First-principles data

rhombohedral NbTaCN [R3m], neutral vacancy on the carbon sublattice, 28-site supercell, all Δμ = 0 relative to the elemental phases
functional: DFT-LDA
defect formation enthalpy ΔHf: 1.00 eV

orthorhombic Pd4ZnAl intermetallic [Pmn2_1]
functional: PET-MAD-S 1.6 (machine-learned potential)
bulk modulus: 151 GPa

GaGeTe, neutral Ge-on-Te antisite in a sheet, 24-atom cell, from the pure elements
functional: GGA-PBE
defect formation enthalpy ΔHf: 1.77 eV

low quartz (silica), (0001) surface plane, film 18.4 angstroms in thickness
functional: HSE06@PBE
calculated VBM–CBM gap: 5.53 eV
lab value: bulk SiO2 (quartz, P3121): band gap = 9.0 eV (approximate)

AlGa3N4, sheet
functional: PET-OMat-S (machine-learned potential)
largest normal-mode wavenumber at the simulation cell's Brillouin-zone center: 833.9 cm^-1

Hf2Te2HF3 [Fmmm]
functional: GGA-PBE
atomic volume: 23.2 Å^3/atom

AuInSn [R-3m], (11-20) surface, 4.7 Å film
functional: GGA-PBEsol
vacuum work function: 4.23 eV

cubic rubidium vanadium sulfide Rb4VS4 [P-43m]
functional: r²SCAN
largest on-site spin moment: 1.074 μ_B

monoclinic YBr3 (yttrium bromide) [C2/m], sheet, 2 layers thick
functional: DFT-LDA
ionisation energy: 7.49 eV

theta-alumina(110) surface, film 5.7 angstroms in thickness
functional: SevenNet-0 (machine-learned potential)
E_surf: 1.38 J/m²
lab value: Al2O3 (phase not stated): mean surface energy = 0.905 J/m² (face)

cubic W (tungsten) [Im-3m], (110) surface plane, film 6.7 angstroms in thickness
functional: r²SCAN
vacuum work function: 4.92 eV
lab value: work function = 5.25 eV (bcc, single crystal, (110) face, field emission retarding potential)

monoclinic Ge3SSeTe [Cm], neutral native sulfur interstitial, -1.5% biaxial (11-20) strain, 24-atom supercell, elemental reference states
functional: GGA-PBE
defect formation enthalpy ΔHf: 1.69 eV

cubic Al4SbAs3 [P-43m]
functional: SCAN
calculated VBM–CBM gap: 1.01 eV

monoclinic Cd4ZnS4Se [Cm]
functional: r²SCAN
ΔEf: -0.81 eV/atom

Si5C, (11-20) film, about 7 Å thick ({110} on the underlying cubic axes), with Sn for the outermost Si
functional: PBE+D3
near-Fermi-level density of states (DOS, window half-width ≈ 0.2 eV): 0.219 states/eV per atom

tetragonal PbSi4C5 [I-4], neutral vacancy on the silicon sublattice, periodic cell with 30 atoms
functional: GGA-PBEsol
mean radial shift ⟨Δr⟩ of the defect's first neighbours (negative if inward): 0.231 Å
largest host-atom relaxation distance: 0.259 Å